LDA predicts that cubic MnNi₂Si [Fm3̄m, #225] (remark: doubtful: the average over energy may be far from the value at the Fermi level itself, and can even change the other way) has a density of states N(E) averaged over approximately EF ± 0.4 eV of 0.673 states/eV per atom. r2SCAN predicts that SnFeGe [Ima2] (no spin) (remark: doubtful) has a density of states N(E) averaged over approximately EF ± 0.4 eV of 0.928 states/eV per atom. optB88-vdW gives Ta2Nb2V3N7 [C2/m] a density of states N(E) averaged over approximately EF ± 0.4 eV of 0.559 states/eV per atom. PBEsol predicts that tetragonal InMoS₈SnY [I4̄m2, #119] (3 GPa) (remark: doubtful) has a density of states N(E) averaged over approximately EF ± 0.4 eV of 0.164 states/eV per atom.